According to ωB97X-D3(BJ), gaseous Co(CO)3(NO)⁺ (doublet, cation of: tricarbonyl(nitrosyl)cobalt) has a widest angle at cobalt between Co–C and Co–N bonds of 126 deg.